{"formula": "amorphous In-Zn-O with In:Zn = 2:1", "case": "O atom (bonded to 3 In; to 4 In without the defect; 3.09 Å from the defect) at an O vacancy holding two H (charge 0; as two H on metals; the missing O was bonded to 4 In; nearest metals In at 2.1 Å, In at 2.2 Å, In at 2.7 Å, In at 3.0 Å and In at 3.5 Å)", "xc": "DFT (r2SCAN)", "remark": "such values missed their lab check; a learned potential made the glass; the structure isn't a minimum in HSE06; the sign means little, as η is near 1", "quadrupole coupling C_Q of ¹⁷O [MHz]": 3.77, "field-gradient asymmetry η": 0.93}